Calculations on Rb$_{2}$CaZnF$_{6}$ in Fm$\bar{3}$m, No. 225 with PBEsol0 yield a computed smallest direct gap of 8.905 eV.
With HSE06 hybrid DFT, we obtain for SnPbSi$_{2}$O$_{8}$ in Cmm2, No. 35 a computed smallest direct gap of 2.476 eV.